Task: estimate the r2SCAN with independent particles and HSE06's gap, at long wavelengths result for LiCd2Zn2AlS6 (P1) (gap: HSE06, wavelength: 589, thickness: 500).
Answer: zero-frequency IPA refractive index n(0) 2.20 and Δn(ω→0) in the IPA 0.025